Relaxed structures from a DFT study of a free-standing (110) film of 4 cation layers cut from rutile (P42/mnm) TiO2; 2×1 cell, with 2 HF taken up on each face per 38 Å² cell

They can include metastable forms, forms that only their symmetry keeps from distorting, and reference structures, such as a clean host or a free molecule. Many lattices were held, and may come from another functional. Learned potentials proposed many of the starting structures, and made any amorphous part.

A film (4 F, 4 H, 32 O and 16 Ti atoms), relaxed in r2SCAN+rVV10:
56
Lattice="5.9013 0 0 0 6.4826 0 0 0 28.4" pbc="T T F"
H 5.733 5.402 7.012
H 1.107 6.305 7.064
O 0.151 6.273 7.287
F 2.827 6.374 7.438
F 2.945 3.225 8.065
O 0.009 3.267 8.121
O 1.454 1.234 9.276
O 4.436 1.231 9.254
Ti 1.397 3.224 9.317
Ti 4.506 3.205 9.282
O 4.434 5.186 9.297
Ti 2.961 6.428 9.276
O 1.483 5.168 9.39
Ti 0.005 6.48 9.433
O 2.964 3.186 10.601
O 5.888 3.184 10.605
O 2.951 0.002 11.302
O 5.9 6.476 11.3
Ti 2.955 3.217 12.471
O 1.473 1.956 12.593
O 4.44 1.956 12.605
Ti 0.004 3.222 12.616
O 1.474 4.491 12.557
O 4.438 4.492 12.566
Ti 1.534 6.461 12.555
Ti 4.476 6.462 12.653
O 0.007 6.458 13.841
O 2.954 6.455 13.849
O 0.001 3.258 14.563
O 2.948 3.254 14.571
Ti 2.951 0.006 15.796
O 1.482 1.273 15.818
O 4.416 1.274 15.806
Ti 4.38 3.249 15.759
O 4.418 5.221 15.847
Ti 0.001 0.012 15.941
Ti 1.422 3.25 15.856
O 1.48 5.221 15.856
O 0.004 3.227 17.109
O 2.956 3.236 17.112
O 5.892 0.047 17.811
O 2.968 0.05 17.806
Ti 2.949 3.237 18.98
O 1.471 4.548 19.017
Ti 1.558 0.009 19.095
Ti 4.35 0.029 19.129
O 1.502 1.999 19.136
Ti 5.895 3.287 19.132
O 4.423 4.53 19.111
O 4.42 2.002 19.159
F 0.011 0.007 20.346
O 2.946 6.446 20.291
F 0.129 3.344 20.97
O 2.803 3.454 21.122
H 1.848 3.418 21.344
H 3.115 4.331 21.388
